Calculated properties

| Compound | Space group | Theory | Remark | Result |
|---|---|---|---|---|
| Ta2N3Cl | Fmmm | r2SCAN meta-GGA | the crystal is unstable | energy released on reaction with solid Cu 0.92 eV per Cu atom |
| Ta₆AlC₆O₂ | P4̄m2, No. 115 | r2SCAN meta-GGA | the crystal is unstable | energy released on reaction with solid Cu 0.00 eV per Cu atom |
| HfNF | Imma | r2SCAN meta-GGA | - | energy released on reaction with solid Cu 0.00 eV per Cu atom; relative mass increase Δm/m_0 for the first Cu uptake step 0.0 % |
| ZrSi₂N₄ | P3̄m1, No. 164 | r2SCAN meta-GGA | - | energy released on reaction with solid Cu 0.00 eV per Cu atom; relative mass increase Δm/m_0 for the first Cu uptake step 0.0 % |
| CsZr₂N₃ | P3̄m1, No. 164 | r2SCAN meta-GGA | - | energy released on reaction with solid Cu 0.00 eV per Cu atom; relative mass increase Δm/m_0 for the first Cu uptake step 0.0 % |
| Ga₄Ti₃O₁₂ | C2/m, No. 12 | r2SCAN meta-GGA | - | energy released on reaction with solid Cu 0.00 eV per Cu atom; relative mass increase Δm/m_0 for the first Cu uptake step 0.0 % |